With r2SCAN+U, we obtain for LiMnVO4 (Cmcm) a thermal-conductivity-weighted median phonon mean free path Λ_50 at 300 K (Boltzmann transport, r2SCAN with Hubbard U) of 22.2 nm, a 4-phonon to total scattering rate ratio τ_4ph⁻¹/τ_tot⁻¹ for heat-carrying modes (phonon BTE, r2SCAN+U, 300 K) of 6.0 % and a fraction of bulk lattice thermal conductivity retained at a grain size of 50 nm (300 K, r2SCAN+U) of 63.6 %.